Simulation summary

crystal, space group, method, mass density [g/cc], energy relative to competing phases [meV per atom], E_coh [eV atom⁻¹], observed
CuAl2Cl8, P21/c, r2SCAN+rVV10, 2.39, 33, 3.55, -
KAgSe, P4/nmm, PBE, 4.65, 38, 2.67, "density 4.84 g/cm³ (PbFCl type, X-ray density, X-ray diffraction)"